Simulation summary

1. beta-N4Si3 [P63/m, No. 176], substitutional silver impurity at the silicon site (Ag(Si)), charge -1, spin 1, about Cs symmetry, nucleus: N with 2 Si at 1.64 to 1.66 Å and 1 Ag at 2.02 Å, 2.02 Å from the atom with the most spin, mean of 2 alike: r2SCAN on HSE06 geometries ¹⁴N nuclear quadrupole coupling constant -1.46 MHz, spin density integrated over the atom's Voronoi cell 0.179 electrons
2. 2H-AlN, pair made of a substitutional zirconium impurity at the aluminum site and the aluminum vacancy (Zr(Al)–V(Al)), charge -1, spin 1/2, about C1 symmetry, nucleus: N with 4 Al at 1.89 to 1.90 Å, 2.89 Å from the atom with the most spin, the higher in isotropic coupling's size of 2 such: r2SCAN on HSE06 geometries ¹⁴N nuclear quadrupole coupling constant -0.05 MHz, spin density integrated over the atom's Voronoi cell 0.037 electrons
3. h-BN [P63/mmc, No. 194], pair made of a substitutional beryllium impurity at the boron site and a nitrogen antisite on the boron site (Be(B)–N(B)), at the measured lattice, charge 0, spin 1/2, about Cs symmetry, nucleus: N with 3 B at 1.43 to 1.44 Å, 2.89 Å from the atom with the most spin: PBEsol on HSE06 geometries (remark: the sign means little, as η is near 1) ¹⁴N nuclear quadrupole coupling constant -0.31 MHz
4. hexagonal GaN, pair made of a substitutional aluminum impurity at the gallium site and a substitutional calcium impurity at the gallium site (Al(Ga)–Ca(Ga)), charge 0, spin 1/2, about C1 symmetry, nucleus: N with 3 Ga at 1.96 to 1.98 Å and 1 Ca at 2.26 Å, with the most spin: r2SCAN on HSE06 geometries ¹⁴N nuclear quadrupole coupling constant 2.62 MHz, spin density integrated over the atom's Voronoi cell 0.626 electrons